DFT results

(0001) face of bare ruthenium, ordered monolayer of the amine C6H7N (R-NH2 → RNH2*, R = phenyl), packing density 3.97 molecules/nm², 2 per supercell
functional: rev-vdW-DF2
average number of bonds anchoring the adsorbate to the surface: 1 per molecule
bond length ⟨r(N_mol–Ru_surf)⟩: 2.27 Å

(100) face of bare copper, ordered monolayer of the phosphonic acid C2H7O3P (R-PO(OH)2 → RPO3H* + ½ H2, R = ethyl), packing density 4.51 molecules/nm², 2 per supercell
functional: rev-vdW-DF2
average number of bonds anchoring the adsorbate to the surface: 2.5 per molecule
bond length ⟨r(O_mol–Cu_surf)⟩: 2.10 Å